1. orthorhombic MoNiAg₂Al₆ (Amm2, orthorhombic), P = 6 GPa: DFT-r2SCAN distance from nickel to the furthest atom in its first coordination sphere 2.779 Å, dilatation ΔV/V -4.254 %
2. orthorhombic Fe₃Ir₂PdNi₆ (Pmm2, orthorhombic), biaxially strained by +1.2% in the (001) plane: DFT-PBEsol distance from nickel to the furthest atom in its first coordination sphere 2.627 Å, out-of-plane strain normal to (001) -1.361 %
3. monoclinic Ti₅Pd₂NiSi₈ (Pm, monoclinic), biaxially strained by -2% in the (001) plane: DFT-r2SCAN distance from nickel to the furthest atom in its first coordination sphere 2.446 Å, out-of-plane strain normal to (001) 1.763 %
4. orthorhombic Zr₂CoNi₃Ge₃ (Amm2, orthorhombic), biaxially strained by +2% in the (001) plane: DFT-r2SCAN distance from nickel to the furthest atom in its first coordination sphere 2.930 Å, out-of-plane strain normal to (001) -1.432 %